Simulation summary

[HSE06 ΔSCF on r²SCAN+rVV10 geometries] hydroxylated anatase TiO2(001), with 4.7 terminal OH per nm², surface Ti atom (bonded to 5 O, and to I of the adsorbate; 1.6 Å below the adsorbate-free surface's top heavy atom; one of 3 alike) beside intact adsorbed HfI4, coverage 0.78 per nm² (remark: its lab check passed, but had no case like this; the real surface's full reconstruction is left out; less sure, as electrons probably drifted into a level that the hole pulls down; less sure for a transition metal in a compound): Ti 2p3/2 chemical shift referenced to the substrate's own Ti 2p3/2 line = -0.46 eV